Relaxed structures from a DFT study of Sr on Hf's site in HfZrO4 (P-1)

They can include metastable forms and reference structures, such as a clean host or a free molecule. Learned potentials proposed many of the starting structures, and made any amorphous part.

A periodic cell (Hf11O48SrZr12, charge +2), relaxed in HSE06:
72
Lattice="-6.0065 5.1987 -5.2178 -6.0416 -5.2094 -5.2139 -3.3502 0.0228 10.493" pbc="T T T"
O -8.575 -0.983 -7.036
Zr -10.238 0.156 -6.823
Hf -7.344 2.799 -6.341
Hf -7.375 -2.265 -6.213
O -9.06 1.659 -6.066
O -10.953 -1.327 -5.348
O -11.441 1.239 -5.267
O -6.281 1.375 -5.097
O -8.201 3.499 -4.544
O -8.176 -1.669 -4.403
Hf -9.854 2.34 -4.237
O -6.11 -3.762 -4.061
Hf -9.827 -2.822 -4.117
Zr -12.05 -0.279 -3.793
Zr -6.953 -0.169 -3.673
O -8.632 0.955 -3.377
O -10.488 -1.383 -2.742
O -5.409 3.843 -2.719
O -6.002 -3.853 -2.612
O -5.499 -1.18 -2.551
O -10.995 1.258 -2.642
O -5.823 1.376 -2.467
O -2.695 -1.06 -1.986
O -12.718 -0.954 -1.845
O -7.788 -0.906 -1.811
O -7.757 4.236 -1.783
Zr -14.292 0.141 -1.47
Zr -9.418 0.189 -1.531
Zr -4.322 0.227 -1.458
Hf -6.523 -2.298 -1.081
Hf -6.511 2.774 -1.055
O -8.218 -3.449 -0.786
O -2.936 1.615 -0.73
O -8.205 1.657 -0.733
O -10.037 -1.305 -0.093
O -4.929 -1.262 -0.082
O -10.564 1.249 0.075
O -5.37 1.276 0.152
O -12.362 -1.761 0.826
O -7.211 -1.699 0.809
O -7.269 3.462 0.806
Hf -8.871 -2.762 1.134
Hf -8.939 2.306 1.138
Zr -11.172 -0.247 1.535
Zr -1.027 -0.347 1.571
Zr -6.01 -0.206 1.569
O -7.781 -4.364 1.796
O -12.854 0.718 1.887
O -7.732 0.874 1.856
O -2.67 0.863 1.877
O -9.598 -1.361 2.536
O -4.48 -1.401 2.456
O -9.559 3.886 2.552
O -10.067 1.339 2.743
O -4.948 1.309 2.806
O -9.967 -3.848 3.121
O -6.8 -0.929 3.447
Zr -8.48 0.244 3.744
Zr -3.341 0.29 3.73
Hf -5.602 -2.525 3.886
Hf -5.551 2.783 4.183
O -7.288 -3.477 4.378
O -7.302 1.734 4.477
O -4.038 -1.419 5.051
O -9.229 -1.102 5.16
O -9.195 4.086 5.156
O -4.414 1.253 5.483
O -5.314 -1.406 5.712
Hf -8.058 2.423 6.36
Sr -7.48 -2.339 6.513
Zr -5.034 0.136 7.15
O -6.893 0.886 7.101

A periodic cell (Hf11O48SrZr12), relaxed in HSE06:
72
Lattice="-6.0065 5.1987 -5.2178 -6.0416 -5.2094 -5.2139 -3.3502 0.0228 10.493" pbc="T T T"
O -8.628 -0.724 -7.179
Zr -10.369 0.145 -6.548
Hf -7.417 -2.36 -6.326
Hf -7.383 2.81 -6.287
O -9.146 1.754 -6.08
O -6.409 -3.985 -5.21
O -10.971 -1.277 -5.247
O -6.285 1.307 -5.09
O -11.396 1.273 -4.974
O -8.191 -1.656 -4.468
O -8.107 3.495 -4.407
Hf -9.838 -2.813 -4.091
Hf -9.82 2.419 -4.093
Sr -4.677 -2.653 -4.033
Zr -6.964 -0.195 -3.681
Zr -12.088 -0.219 -3.581
O -8.632 0.915 -3.385
O -10.508 -1.347 -2.677
O -5.26 3.905 -2.708
O -5.498 -1.155 -2.506
O -5.831 1.421 -2.475
O -10.9 1.38 -2.425
O -5.786 -3.947 -2.335
O -12.833 -0.977 -1.763
O -7.795 -0.987 -1.826
O -2.529 -0.837 -1.757
O -7.611 4.309 -1.825
Zr -9.362 0.217 -1.488
Zr -4.266 0.229 -1.476
Zr -14.531 0.171 -1.372
Hf -6.483 2.817 -1.052
Hf -6.475 -2.355 -1.018
O -3.13 1.839 -0.836
O -8.14 -3.519 -0.686
O -8.134 1.692 -0.737
O -10.047 -1.275 -0.081
O -4.904 -1.266 -0.022
O -10.413 1.271 0.164
O -5.373 1.267 0.176
O -13.008 0.553 0.406
O -7.251 -1.666 0.83
O -7.213 3.512 0.842
O -12.28 -1.851 0.918
Hf -8.928 -2.829 1.162
Hf -8.909 2.415 1.16
Zr -11.106 -0.258 1.46
Zr -0.854 -0.191 1.509
Zr -6.04 -0.211 1.595
O -2.561 0.946 1.836
O -7.727 0.915 1.898
O -7.725 -4.244 1.992
O -9.613 -1.32 2.504
O -4.428 -1.304 2.541
O -9.548 3.894 2.601
O -10.058 -3.809 2.779
O -4.904 1.337 2.78
O -10.096 1.366 2.758
O -6.801 -0.972 3.496
Zr -3.275 0.255 3.731
Zr -8.515 0.252 3.764
Hf -5.398 -2.295 4.198
Hf -5.577 2.779 4.187
O -7.286 1.69 4.504
O -7.026 -3.681 4.551
O -3.807 -1.247 5.094
O -9.303 -1.137 5.094
O -9.135 3.897 5.202
O -4.438 1.273 5.38
O -5.964 -1.747 6.09
Hf -8.039 2.393 6.394
Zr -5.113 -0.152 6.832
O -6.909 0.817 7.079

A periodic cell (Hf11O48SrZr12, charge -2), relaxed in HSE06 with forces of up to 0.18 eV/Å left:
72
Lattice="-6.0065 5.1987 -5.2178 -6.0416 -5.2094 -5.2139 -3.3502 0.0228 10.493" pbc="T T T"
O -8.508 -0.893 -6.951
Zr -10.245 0.203 -6.733
Hf -7.347 -2.408 -6.277
Hf -7.333 2.84 -6.287
O -9.078 1.763 -6.03
O -10.929 -1.268 -5.304
O -6.407 -4.034 -5.211
O -6.269 1.328 -5.08
O -11.371 1.281 -5.04
O -8.075 3.483 -4.399
O -8.102 -1.775 -4.346
Hf -9.833 -2.82 -4.111
Hf -9.812 2.401 -4.112
Zr -12.055 -0.216 -3.669
Zr -6.94 -0.206 -3.67
O -8.635 0.883 -3.398
O -10.484 -1.352 -2.7
O -5.318 3.843 -2.704
O -5.47 -1.194 -2.534
O -10.919 1.342 -2.475
O -5.826 1.385 -2.479
O -5.928 -3.94 -2.348
O -12.774 -0.872 -1.757
O -7.75 -0.905 -1.765
O -2.521 -0.855 -1.792
O -7.635 4.315 -1.794
Zr -9.388 0.219 -1.476
Zr -4.258 0.217 -1.499
Zr -14.495 0.262 -1.467
Hf -6.475 -2.381 -1.052
Hf -6.457 2.828 -1.066
O -8.223 -3.445 -0.782
O -8.174 1.728 -0.781
O -3.095 1.781 -0.817
O -10.044 -1.276 -0.083
O -4.886 -1.262 -0.043
O -5.38 1.263 0.141
O -10.483 1.265 0.155
O -12.302 -1.808 0.881
O -7.211 -1.737 0.857
O -7.17 3.444 0.852
Hf -8.951 -2.807 1.119
Hf -8.939 2.415 1.109
Zr -0.854 -0.183 1.521
Zr -11.171 -0.229 1.595
Zr -6.038 -0.205 1.564
O -7.803 -4.384 1.763
O -7.762 0.88 1.822
O -2.63 0.855 1.799
O -12.877 0.653 1.893
O -9.563 -1.334 2.53
O -4.46 -1.341 2.531
O -9.556 3.878 2.557
O -10.058 -3.809 2.735
O -4.927 1.352 2.75
O -10.062 1.378 2.78
O -6.759 -0.822 3.471
Zr -3.32 0.228 3.723
Zr -8.505 0.255 3.749
O -7.253 -3.466 4.246
Hf -5.569 -2.368 4.155
Hf -5.57 2.821 4.169
O -7.306 1.757 4.449
O -3.838 -1.24 5.103
O -9.284 -1.105 5.109
O -9.076 3.947 5.176
O -4.482 1.277 5.35
O -6.042 -1.696 6.017
Sr -8.031 -2.71 6.407
Hf -8.036 2.41 6.372
Zr -5.101 -0.182 6.778
O -6.89 0.843 7.059

A periodic cell (Hf11O48SrZr12, charge -1, net moment 1 μB), relaxed in HSE06:
72
Lattice="-6.0065 5.1987 -5.2178 -6.0416 -5.2094 -5.2139 -3.3502 0.0228 10.493" pbc="T T T"
O -8.514 -0.9 -6.951
Zr -10.249 0.196 -6.74
Hf -7.345 -2.392 -6.25
Hf -7.33 2.84 -6.29
O -9.076 1.763 -6.045
O -10.956 -1.277 -5.308
O -6.371 -4.014 -5.192
O -11.371 1.275 -5.059
O -6.274 1.331 -5.084
O -8.074 3.502 -4.415
O -8.11 -1.762 -4.349
Hf -9.844 -2.807 -4.122
Hf -9.793 2.396 -4.142
Zr -12.072 -0.226 -3.686
Zr -6.939 -0.199 -3.666
O -8.63 0.891 -3.397
O -10.494 -1.353 -2.708
O -5.346 3.851 -2.702
O -5.463 -1.196 -2.541
O -10.925 1.321 -2.517
O -5.823 1.39 -2.477
O -5.914 -3.926 -2.371
O -12.766 -0.865 -1.75
O -7.739 -0.902 -1.757
O -2.541 -0.861 -1.803
O -7.681 4.314 -1.779
Zr -14.479 0.249 -1.452
Zr -9.385 0.198 -1.486
Zr -4.28 0.221 -1.484
Hf -6.466 -2.387 -1.061
Hf -6.489 2.827 -1.066
O -8.221 -3.443 -0.789
O -8.206 1.736 -0.774
O -3.086 1.768 -0.813
O -10.04 -1.294 -0.084
O -4.889 -1.257 -0.05
O -10.494 1.232 0.129
O -5.395 1.269 0.141
O -7.223 3.455 0.845
O -12.304 -1.824 0.888
O -7.196 -1.745 0.861
Hf -8.93 -2.788 1.116
Hf -8.958 2.374 1.133
Zr -0.855 -0.166 1.523
Zr -11.17 -0.247 1.594
Zr -6.036 -0.203 1.561
O -7.812 -4.38 1.772
O -7.764 0.869 1.822
O -2.636 0.876 1.815
O -12.869 0.656 1.887
O -9.555 -1.34 2.543
O -4.451 -1.35 2.511
O -9.554 3.891 2.573
O -4.935 1.353 2.749
O -10.058 -3.802 2.758
O -10.059 1.374 2.776
O -6.749 -0.84 3.482
Zr -3.33 0.262 3.699
Zr -8.499 0.25 3.752
Hf -5.565 -2.434 4.036
Hf -5.578 2.819 4.17
O -7.252 -3.451 4.251
O -7.311 1.759 4.448
O -3.988 -1.288 5.137
O -9.264 -1.105 5.129
O -9.073 3.949 5.182
O -4.466 1.273 5.358
O -5.83 -1.742 6.008
Sr -7.955 -2.677 6.412
Hf -8.051 2.419 6.37
Zr -5.075 -0.056 6.882
O -6.906 0.811 7.039

A periodic cell (Hf11O48SrZr12, charge +1, net moment 1 μB), relaxed in HSE06 with forces of up to 0.12 eV/Å left:
72
Lattice="-6.0065 5.1987 -5.2178 -6.0416 -5.2094 -5.2139 -3.3502 0.0228 10.493" pbc="T T T"
O -8.615 -0.758 -7.179
Zr -10.364 0.133 -6.549
Hf -7.419 -2.364 -6.313
Hf -7.4 2.79 -6.288
O -9.137 1.727 -6.078
O -6.354 -3.978 -5.254
O -10.969 -1.285 -5.248
O -6.268 1.32 -5.084
O -11.388 1.266 -4.971
O -8.194 -1.65 -4.474
O -8.112 3.503 -4.429
Hf -9.838 -2.814 -4.091
Hf -9.819 2.415 -4.097
Sr -4.725 -2.613 -4.02
Zr -6.973 -0.183 -3.68
Zr -12.088 -0.214 -3.577
O -8.634 0.925 -3.37
O -10.529 -1.336 -2.668
O -5.255 3.913 -2.717
O -5.508 -1.141 -2.504
O -5.826 1.426 -2.479
O -10.911 1.369 -2.409
O -5.769 -3.948 -2.343
O -7.619 4.287 -1.856
O -12.882 -0.977 -1.771
O -7.81 -1.014 -1.841
O -2.545 -0.868 -1.801
Zr -14.661 0.128 -1.483
Zr -9.348 0.207 -1.482
Zr -4.265 0.233 -1.475
Hf -6.479 2.82 -1.059
Hf -6.471 -2.358 -1.018
O -3.11 1.811 -0.816
O -8.106 -3.562 -0.66
O -8.121 1.68 -0.727
O -12.933 1.261 -0.541
O -10.014 -1.297 -0.072
O -4.898 -1.271 -0.029
O -10.397 1.257 0.181
O -5.37 1.264 0.173
O -12.936 0.559 0.569
O -7.251 -1.656 0.811
O -7.227 3.544 0.827
O -12.297 -1.759 0.873
Hf -8.917 -2.842 1.142
Hf -8.881 2.396 1.15
Zr -10.99 -0.279 1.525
Zr -0.855 -0.197 1.506
Zr -6.027 -0.218 1.586
O -2.533 0.963 1.841
O -7.71 0.913 1.913
O -7.693 -4.182 2.07
O -9.566 -1.358 2.535
O -4.413 -1.304 2.532
O -9.583 3.877 2.56
O -10.101 -3.839 2.732
O -10.071 1.34 2.776
O -4.888 1.341 2.769
O -6.795 -1.013 3.49
Zr -3.267 0.261 3.719
Zr -8.474 0.248 3.788
Hf -5.353 -2.295 4.179
Hf -5.575 2.8 4.179
O -7.255 1.681 4.52
O -3.819 -1.25 5.085
O -9.306 -1.126 5.105
O -9.143 3.904 5.18
O -4.441 1.272 5.358
O -6.022 -1.768 6.026
Hf -8.042 2.412 6.387
Zr -5.161 -0.164 6.779
O -6.902 0.85 7.074

A periodic cell (Hf11O48SrZr12, charge +2), relaxed in DD-RSH-CAM with forces of up to 0.13 eV/Å left:
72
Lattice="-6.0065 5.1987 -5.2178 -6.0416 -5.2094 -5.2139 -3.3502 0.0228 10.493" pbc="T T T"
O -8.601 -1.007 -7.067
Zr -10.234 0.16 -6.816
Hf -7.347 2.799 -6.339
Hf -7.392 -2.263 -6.231
O -9.043 1.639 -6.041
O -10.966 -1.325 -5.35
O -11.425 1.244 -5.254
O -6.27 1.385 -5.09
O -8.207 3.512 -4.554
O -8.185 -1.651 -4.428
Hf -9.848 2.342 -4.232
Hf -9.82 -2.82 -4.114
O -6.106 -3.773 -4.021
Zr -12.051 -0.279 -3.794
Zr -6.96 -0.168 -3.678
O -8.62 0.966 -3.359
O -10.504 -1.381 -2.749
O -5.416 3.848 -2.719
O -5.989 -3.865 -2.584
O -5.502 -1.167 -2.556
O -10.981 1.247 -2.629
O -5.812 1.376 -2.461
O -2.696 -1.061 -1.996
O -12.745 -0.985 -1.877
O -7.802 -0.931 -1.845
O -7.771 4.217 -1.802
Zr -14.292 0.131 -1.481
Zr -9.408 0.184 -1.531
Zr -4.317 0.229 -1.456
Hf -6.522 -2.292 -1.082
Hf -6.513 2.772 -1.056
O -8.202 -3.462 -0.77
O -8.189 1.632 -0.715
O -2.934 1.611 -0.709
O -10.051 -1.308 -0.105
O -4.934 -1.264 -0.086
O -10.544 1.247 0.082
O -5.354 1.275 0.159
O -12.384 -1.721 0.791
O -7.231 -1.665 0.778
O -7.285 3.487 0.779
Hf -8.869 -2.756 1.128
Hf -8.931 2.306 1.136
Zr -11.179 -0.242 1.528
Zr -1.03 -0.351 1.576
Zr -6.013 -0.207 1.568
O -7.765 -4.341 1.814
O -12.83 0.749 1.922
O -7.711 0.899 1.882
O -2.658 0.875 1.898
O -9.621 -1.359 2.522
O -4.503 -1.406 2.45
O -9.569 3.887 2.545
O -10.049 1.337 2.751
O -4.934 1.3 2.817
O -9.97 -3.858 3.12
O -6.825 -0.959 3.42
Zr -8.477 0.246 3.742
Zr -3.33 0.293 3.733
Hf -5.607 -2.532 3.885
Hf -5.559 2.783 4.176
O -7.271 -3.515 4.394
O -7.283 1.701 4.507
O -4.048 -1.424 5.043
O -9.249 -1.095 5.145
O -9.207 4.093 5.15
O -4.396 1.255 5.492
O -5.322 -1.394 5.69
Hf -8.052 2.426 6.367
Sr -7.501 -2.344 6.502
Zr -5.032 0.129 7.144
O -6.867 0.928 7.139

A periodic cell (Hf11O48SrZr12), relaxed in DD-RSH-CAM with forces of up to 0.49 eV/Å left:
72
Lattice="-6.0065 5.1987 -5.2178 -6.0416 -5.2094 -5.2139 -3.3502 0.0228 10.493" pbc="T T T"
O -8.633 -0.733 -7.191
Zr -10.365 0.143 -6.551
Hf -7.421 -2.362 -6.326
Hf -7.385 2.807 -6.285
O -9.131 1.727 -6.056
O -10.979 -1.277 -5.257
O -6.399 -3.989 -5.208
O -6.27 1.311 -5.079
O -11.384 1.265 -4.965
O -8.204 -1.639 -4.483
O -8.113 3.512 -4.423
Hf -9.832 -2.813 -4.085
Hf -9.817 2.418 -4.095
Sr -4.683 -2.648 -4.042
Zr -6.972 -0.192 -3.683
Zr -12.094 -0.223 -3.577
O -8.616 0.935 -3.362
O -10.523 -1.344 -2.68
O -5.277 3.908 -2.708
O -5.508 -1.149 -2.517
O -5.815 1.422 -2.466
O -10.885 1.376 -2.42
O -5.766 -3.943 -2.328
O -12.849 -0.986 -1.768
O -7.809 -0.999 -1.843
O -2.549 -0.867 -1.779
O -7.622 4.293 -1.842
Zr -9.357 0.22 -1.485
Zr -4.264 0.228 -1.478
Zr -14.534 0.17 -1.372
Hf -6.49 2.813 -1.053
Hf -6.476 -2.354 -1.024
O -3.117 1.815 -0.809
O -8.127 -3.534 -0.668
O -8.123 1.677 -0.717
O -10.057 -1.276 -0.087
O -4.914 -1.271 -0.029
O -10.406 1.276 0.169
O -5.36 1.268 0.185
O -12.998 0.561 0.422
O -7.259 -1.653 0.808
O -7.222 3.527 0.825
O -12.285 -1.842 0.898
Hf -8.92 -2.835 1.166
Hf -8.907 2.417 1.159
Zr -11.107 -0.261 1.452
Zr -0.855 -0.191 1.509
Zr -6.04 -0.21 1.592
O -7.714 0.93 1.913
O -2.545 0.961 1.86
O -7.716 -4.24 2.01
O -9.622 -1.323 2.494
O -4.441 -1.304 2.536
O -9.562 3.899 2.597
O -10.045 -3.815 2.783
O -4.888 1.335 2.79
O -10.083 1.365 2.765
O -6.81 -0.971 3.471
Zr -3.269 0.253 3.736
Zr -8.512 0.255 3.762
Hf -5.41 -2.295 4.191
Hf -5.584 2.775 4.187
O -7.278 1.671 4.523
O -7.03 -3.688 4.55
O -3.818 -1.251 5.083
O -9.315 -1.134 5.085
O -9.143 3.897 5.194
O -4.426 1.274 5.391
O -5.997 -1.71 6.056
Hf -8.034 2.398 6.398
Zr -5.118 -0.153 6.835
O -6.891 0.845 7.106

A periodic cell (Hf11O48SrZr12, charge -2), relaxed in DD-RSH-CAM:
72
Lattice="-6.0065 5.1987 -5.2178 -6.0416 -5.2094 -5.2139 -3.3502 0.0228 10.493" pbc="T T T"
O -8.527 -0.932 -6.978
Zr -10.238 0.2 -6.731
Hf -7.354 -2.414 -6.277
Hf -7.34 2.838 -6.289
O -9.063 1.734 -6.001
O -10.94 -1.273 -5.314
O -6.395 -4.035 -5.207
O -6.258 1.33 -5.071
O -11.361 1.283 -5.029
O -8.116 -1.754 -4.367
O -8.089 3.507 -4.424
Hf -9.83 -2.824 -4.108
Hf -9.809 2.402 -4.11
Zr -12.058 -0.219 -3.669
Zr -6.951 -0.202 -3.669
O -8.619 0.91 -3.372
O -10.498 -1.351 -2.709
O -5.33 3.853 -2.718
O -5.485 -1.182 -2.538
O -10.904 1.337 -2.467
O -5.809 1.389 -2.47
O -5.912 -3.944 -2.338
O -12.791 -0.9 -1.783
O -7.766 -0.927 -1.788
O -2.544 -0.884 -1.818
O -7.648 4.295 -1.816
Zr -9.381 0.22 -1.475
Zr -4.256 0.219 -1.499
Zr -14.488 0.259 -1.47
Hf -6.483 -2.38 -1.051
Hf -6.462 2.829 -1.071
O -8.21 -3.47 -0.76
O -8.159 1.706 -0.758
O -3.081 1.751 -0.787
O -10.054 -1.278 -0.095
O -4.899 -1.268 -0.053
O -5.37 1.264 0.149
O -10.471 1.269 0.166
O -7.227 -1.713 0.833
O -7.182 3.468 0.825
O -12.321 -1.776 0.853
Hf -8.947 -2.807 1.12
Hf -8.93 2.415 1.11
Zr -0.862 -0.183 1.519
Zr -11.17 -0.236 1.597
Zr -6.044 -0.205 1.563
O -7.784 -4.361 1.785
O -7.744 0.905 1.844
O -2.612 0.879 1.825
O -12.842 0.69 1.928
O -9.571 -1.334 2.524
O -4.477 -1.339 2.521
O -9.576 3.879 2.546
O -10.039 -3.811 2.744
O -4.913 1.346 2.759
O -10.047 1.375 2.789
O -6.78 -0.85 3.443
Zr -3.315 0.224 3.725
Zr -8.501 0.257 3.746
Hf -5.573 -2.368 4.149
Hf -5.575 2.818 4.166
O -7.233 -3.499 4.277
O -7.292 1.731 4.474
O -3.849 -1.249 5.093
O -9.296 -1.102 5.103
O -9.091 3.942 5.164
O -4.47 1.281 5.361
O -6.07 -1.646 5.98
Sr -8.027 -2.706 6.413
Hf -8.034 2.412 6.372
Zr -5.107 -0.175 6.783
O -6.872 0.875 7.087

A periodic cell (Hf11O48SrZr12, charge -1, net moment 1 μB), relaxed in DD-RSH-CAM:
72
Lattice="-6.0065 5.1987 -5.2178 -6.0416 -5.2094 -5.2139 -3.3502 0.0228 10.493" pbc="T T T"
O -8.532 -0.935 -6.977
Zr -10.244 0.195 -6.738
Hf -7.335 2.84 -6.291
Hf -7.35 -2.395 -6.249
O -9.059 1.736 -6.017
O -10.966 -1.282 -5.317
O -6.365 -4.017 -5.189
O -6.263 1.334 -5.076
O -11.36 1.276 -5.048
O -8.125 -1.741 -4.37
O -8.088 3.523 -4.438
Hf -9.841 -2.81 -4.119
Hf -9.79 2.395 -4.142
Zr -12.074 -0.228 -3.687
Zr -6.945 -0.198 -3.667
O -8.612 0.915 -3.371
O -10.507 -1.351 -2.716
O -5.359 3.858 -2.714
O -5.476 -1.187 -2.546
O -10.91 1.318 -2.507
O -5.806 1.391 -2.469
O -5.902 -3.932 -2.36
O -12.783 -0.891 -1.776
O -7.756 -0.925 -1.783
O -2.559 -0.885 -1.828
O -7.695 4.293 -1.805
Zr -14.471 0.248 -1.451
Zr -9.378 0.199 -1.483
Zr -4.278 0.221 -1.484
Hf -6.471 -2.386 -1.063
Hf -6.491 2.829 -1.07
O -8.207 -3.467 -0.766
O -8.189 1.712 -0.752
O -3.073 1.742 -0.786
O -10.05 -1.296 -0.094
O -4.9 -1.261 -0.06
O -10.482 1.235 0.14
O -5.383 1.27 0.15
O -7.211 -1.718 0.834
O -7.236 3.48 0.819
O -12.321 -1.794 0.861
Hf -8.925 -2.786 1.115
Hf -8.955 2.379 1.128
Zr -0.862 -0.167 1.521
Zr -11.174 -0.249 1.594
Zr -6.042 -0.202 1.559
O -7.791 -4.354 1.797
O -7.747 0.895 1.845
O -2.62 0.898 1.841
O -12.846 0.685 1.918
O -9.568 -1.337 2.534
O -4.469 -1.35 2.501
O -9.568 3.896 2.566
O -10.043 -3.806 2.763
O -4.92 1.346 2.759
O -10.042 1.373 2.782
O -6.769 -0.867 3.455
Zr -3.325 0.257 3.704
Zr -8.496 0.252 3.75
Hf -5.568 -2.437 4.032
Hf -5.582 2.818 4.168
O -7.233 -3.48 4.279
O -7.297 1.733 4.472
O -4.005 -1.292 5.13
O -9.275 -1.103 5.119
O -9.085 3.945 5.172
O -4.453 1.278 5.372
O -5.854 -1.709 5.986
Sr -7.965 -2.681 6.414
Hf -8.049 2.42 6.369
Zr -5.071 -0.048 6.89
O -6.884 0.844 7.068

A periodic cell (Hf11O48SrZr12, charge +1, net moment 1 μB), relaxed in DD-RSH-CAM with forces of up to 0.17 eV/Å left:
72
Lattice="-6.0065 5.1987 -5.2178 -6.0416 -5.2094 -5.2139 -3.3502 0.0228 10.493" pbc="T T T"
O -8.626 -0.764 -7.192
Zr -10.364 0.127 -6.54
Hf -7.422 -2.369 -6.311
Hf -7.403 2.785 -6.282
O -9.124 1.706 -6.052
O -6.343 -3.981 -5.257
O -10.977 -1.295 -5.255
O -6.258 1.323 -5.074
O -11.377 1.257 -4.962
O -8.198 -1.64 -4.484
O -8.119 3.516 -4.442
Hf -9.833 -2.816 -4.089
Hf -9.819 2.413 -4.097
Sr -4.729 -2.603 -4.02
Zr -6.981 -0.178 -3.681
Zr -12.092 -0.218 -3.574
O -8.622 0.938 -3.35
O -10.54 -1.333 -2.67
O -5.269 3.918 -2.721
O -5.519 -1.13 -2.507
O -5.813 1.429 -2.469
O -10.9 1.369 -2.402
O -5.749 -3.947 -2.335
O -7.624 4.279 -1.867
O -12.887 -0.986 -1.781
O -7.817 -1.016 -1.85
O -2.563 -0.893 -1.821
Zr -14.664 0.119 -1.49
Zr -9.347 0.208 -1.479
Zr -4.266 0.231 -1.475
Hf -6.483 2.817 -1.059
Hf -6.479 -2.357 -1.021
O -3.097 1.792 -0.794
O -8.101 -3.57 -0.651
O -8.116 1.668 -0.711
O -12.935 1.263 -0.534
O -10.02 -1.296 -0.075
O -4.908 -1.281 -0.034
O -10.393 1.26 0.19
O -5.357 1.259 0.178
O -12.929 0.575 0.554
O -7.255 -1.652 0.799
O -7.231 3.55 0.818
O -12.297 -1.755 0.86
Hf -8.914 -2.844 1.141
Hf -8.878 2.397 1.15
Zr -10.988 -0.29 1.524
Zr -0.86 -0.198 1.506
Zr -6.031 -0.218 1.584
O -7.704 0.919 1.923
O -2.52 0.973 1.859
O -7.692 -4.184 2.077
O -9.578 -1.362 2.53
O -4.422 -1.301 2.527
O -9.596 3.882 2.557
O -10.091 -3.846 2.734
O -10.058 1.336 2.783
O -4.872 1.34 2.771
O -6.799 -1.01 3.462
Zr -3.261 0.259 3.72
Zr -8.468 0.249 3.789
Hf -5.353 -2.286 4.172
Hf -5.578 2.797 4.181
O -7.249 1.669 4.535
O -3.822 -1.26 5.074
O -9.315 -1.12 5.097
O -9.152 3.905 5.178
O -4.43 1.268 5.361
O -6.051 -1.719 5.986
Hf -8.035 2.416 6.39
Zr -5.171 -0.157 6.784
O -6.89 0.871 7.101
